| crystal | symmetry | method | VBM depth below vacuum [eV] |
|---|---|---|---|
| (100)-oriented monoclinic BiCuCl4 surface | P21/c, no. 14 | r2SCAN meta-GGA | 6.20 |